Within r2SCAN meta-GGA, Ta2SiP (space group No. 99) (lattice fixed to that of W2SiP) is found to have an avg. NN distance r_NN of 2.535 angstrom and an average of the 14 shortest interatomic distances from the Ta site of 2.833 angstrom.

Within r2SCAN+D3(BJ), Ga4TeSeS2 (space group No. 8) (under biaxial strain of +2% in the (100) plane, other dimensions fixed) is found to have an avg. NN distance r_NN of 2.416 angstrom, a min. Te–1NN distance of 2.625 angstrom and a maximum first-shell Te–neighbour separation r_max of 2.644 angstrom.

Within HSE06 hybrid DFT, Pb2Zn2S3Te (space group No. 6) (lattice fixed to that of Pb2Cd2S3Te) is found to have an avg. NN distance r_NN of 2.542 angstrom and an average of the 4 shortest interatomic distances from the Zn site of 2.581 angstrom.

Within HSE06 hybrid DFT, Cd2SnGeP4 (space group I-4) (+3.6% biaxial strain in the (100) plane, other dimensions held) is found to have an avg. NN distance r_NN of 2.475 angstrom, a min. Sn–1NN distance of 2.565 angstrom and a maximum first-shell Sn–neighbour separation r_max of 2.573 angstrom.